Computed values

We ran r2SCAN meta-GGA on Cr diffusion by exchange with a vacancy in trigonal tantalum heminitride (Ta2N) [P-31m] (replacing tantalum, with a tantalum-site vacancy as its partner) (remark: this method missed its lab check) and found that its diffusion activation energy at constant vacancy concentration is 2.97 eV.

We ran r2SCAN meta-GGA on Pd migration by the vacancy mechanism in Ni2Al3 [P-3m1] (on Ni's site, paired with a vacancy of Ni) (remark: this method missed its lab check; the whole cell distorts, so it may depend on the cell's size) and found that its diffusion activation energy at constant vacancy concentration is 2.59 eV.

We ran RPBE on r2SCAN geometries on Sb migration by the vacancy mechanism in NbB2 [P6/mmm] (on Nb's site, paired with a vacancy of Nb) (remark: the same calculation in r2SCAN missed its lab check) and found that its diffusion activation energy at constant vacancy concentration is 4.72 eV.

We ran RPBE on r2SCAN geometries on Ag diffusion by exchange with a vacancy in orthorhombic titanium monosilicide (TiSi) [Pnma] (on the Ti site, paired with a V_Ti, axes b < c < a) (remark: the same calculation in r2SCAN missed its lab check) and found that its diffusion activation energy at constant vacancy concentration is 2.69 eV.

When Fe diffusion by exchange with a vacancy in cubic titanium(IV) carbide (TiC) [Fm-3m] (replacing carbon, with a carbon-site vacancy as its partner) is calculated with optB86b-vdW on r2SCAN geometries (remark: the same calculation in r2SCAN missed its lab check; a lower path may be missing), the diffusion activation energy at constant vacancy concentration is 1.89 eV.